(532)[-111] symmetric tilt boundary (Σ19) in a bcc tungsten bicrystal / RPBE (remark: not checked against measurements) / W_sep (work of separation): 4.62 J/m^2
the first intermediate in the aqueous cleavage of the In-As bond of InCl2(H2O)-AsH2 (a cluster model of InAs) by HF, 3 further explicit waters, etchant at 1 mol/L, a path on which the metal first binds the new group; at this point: with the bond whole and a new group other than water on the metal / ωB97M-V/SMD//B3LYP-D4 / Wiberg index of the scissile In–As bond to the leaving group: 0.94 / net atomic charge of the indium centre from intrinsic atomic orbitals: 1.06 e / intrinsic atomic orbital (IAO) charge of the departing arsenic: -0.12 e / Wiberg bond order of the new In–F bond: 0.34
reaction Ta((CH3)3CN)(N(CH3)2)2* → Ta((CH3)3CN)(N(CH3)2)* + N(CH3)2* on Al-terminated Al3Ta(110) / optB88-vdW//rev-vdW-DF2 (remark: the same calculation in rev-vdW-DF2 missed its lab check) / forward barrier E_a,fwd, referenced to the adsorbed reactant: 0.63 eV
hydroxylated (-111) face of monoclinic-phase HfO2 bearing 2.3 terminal and 2.3 bridging OH groups per square nanometer, C atom (bonded to 3 H and N; one of 8 alike) of intact adsorbed Hf(NMe2)4, areal coverage of 0.76 per square nanometer / r²SCAN+rVV10 (remark: at best metastable, as a reacted form is lower) / shortest C-H bond distance: 1.08 Å / longest C-H bond distance: 1.10 Å / r(C-N): 1.47 Å / vertical offset Δz from the highest non-H atom of the pre-adsorption surface: 2.4 Å